Calculated properties

- Ru in #194, (0001) cleavage with C occupying interstitial sites on the fracture plane, 3.95 C per nm² or 1 per 4 primitive cells of the plane, neutral cell, cut between atomic planes 2.13 Å apart, with C in the crystal before cleaving: r²SCAN partial charge on carbon from Bader analysis -0.87 e, minimum C-Ru distance 2.01 Å, expansion perpendicular to the sheet 0.15 Å
- F_O defect in a-In-Ga-Zn-O with a cation ratio of In:Ga:Zn = 1:2:1, at an O site originally bonded to Ga at 1.86 Å, In at 2.06 Å, In at 2.16 Å, Fermi level at the conduction band minimum, against ½F2 and ½O2: HSE (remark: a learned potential made the glass; not checked against measurements; one site in one model; may include the glass's own relaxation; the ion has left its site, so it's more like an interstitial near a neutral vacancy) E_f (q = -1) -0.04 eV
- Ag in Fm-3m, (110) surface, unreconstructed: r2SCAN+rVV10 on rescaled PBEsol geometries (remark: not checked against measurements) surface energy per unit area 1.33 J/m² [experiment: Ag (Fm-3m): mean surface energy = 1.14 J/m² (crystal-vapor)]
- Σ5 (210)[001] symmetric tilt CSL boundary in L1₂ Al3Sc with Al substituted by P, substituting for Al 2.9 Å from the boundary plane, one solute atom per 1.12 nm²: r²SCAN (remark: not checked against measurements) solute binding energy relative to a substitutional site in bulk Al3Sc, negative if bound -0.13 eV
- homogeneous gas reaction in which Si(CH3)4 and Zn(C2H5)2 swap ligands to yield Si(CH2CH3)(CH3)3 and Zn(C2H5)(CH3): PW6B95-D3(BJ)//ωB97X-D3(BJ) (remark: not checked against measurements) enthalpic barrier at 298 K from infinitely separated reactants along the singlet reaction path 200.2 kJ/mol
- Ta in #229, free-standing (110) slab, 2.34 nm thick,, 10 atomic layers, 300 K, current along [1-1-1]: PBEsol + non-self-consistent spin-orbit coupling on rescaled r2SCAN geometries (remark: not checked against measurements) ballistic-limit G/W (chemical potential shift Δμ = -0.2 eV) 45.7 G₀/nm, ballistic-limit G/W (chemical potential shift Δμ = -0.1 eV) 44.2 G₀/nm, ballistic-limit G/W (chemical potential shift Δμ = +0.1 eV) 39.2 G₀/nm, ballistic-limit G/W (chemical potential shift Δμ = +0.2 eV) 37.3 G₀/nm
- amorphous InGaZnO4 (cooled at 270 K/ps), O atom (bonded to 1 In, 1 Ga and 1 Zn; 3.40 Å from the defect) at interstitial H (charge -1; as a hydroxyl; nearest metals Ga at 2.2 Å, Ga at 2.3 Å, Ga at 2.6 Å, Zn at 2.7 Å and Ga at 2.8 Å): LAK on r2SCAN geometries (remark: such values missed their lab check; a learned potential made the glass; metals trap two of the electrons, and in HSE06 such forms are almost never as stable as charge +1; includes a lasting rearrangement of the glass) ¹⁷O NMR quadrupolar coupling parameter C_Q 4.72 MHz
- gas-phase dissociative electron attachment e⁻ + TiH(NHMe)3 → TiH(NHMe)2 + NHMe⁻: B2GP-PLYP-D3(BJ)//ωB97X-D3(BJ) (remark: not checked against measurements) thermochemical threshold at 0 K 3.43 eV